First-principles data

formula	space group	case	method	strain energy [meV atom⁻¹]	axial stress under uniaxial loading (tensile positive) [GPa]
TiMo7	C2/m, no. 12	-3% strain along [001], no Poisson relaxation	EAM (force field)	18.26	-12.99
In3GaTe2Se2	F222, no. 22	under uniaxial strain of +1% in the [001] direction	WC	0.397	0.426